According to r²SCAN, Cl occupying the oxygen site in amorphous 3:2:1 In-Ga-Zn oxide (at an O site originally bonded to Ga at 1.84 Å, In at 2.08 Å, In at 2.11 Å, Fermi level at the conduction band minimum, against ½Cl2 and ½O2) (remark: a learned potential made the glass; not checked against measurements; one site in one model) has a formation energy (charge +1) of 1.66 eV. At the PBE0-D3(BJ) on r2SCAN+rVV10 geometries level, one Kr atom in amorphous Si2N2O (at one cell's bottleneck, in a ring of 6 Si, 3 N and 3 O atoms, centred 1.46 Å from the nearest atom of the undisturbed glass, closest contact Kr to Si 2.24 Å) (remark: not checked against measurements; a learned potential made the glass; bonds of the glass change; counted from a lower form of the glass) shows a barrier to diffusion (highest point of the easiest path through the glass, relative to the lowest site) of 6.89 eV.